Simulation summary

HSE06 gives orthorhombic Cu4Ti3Si4 (space group Immm, No. 71) a theoretical band gap of 0.0 eV. r2SCAN gives orthorhombic SrKPO4 (space group Pnma, No. 62) a mean Bader basin volume (K) of 17.2 Å³, a mean Bader basin volume (Sr) of 16.5 Å³, a mean Bader basin volume (P) of 2.8 Å³ and a mean Bader basin volume (O) of 15.4 Å³.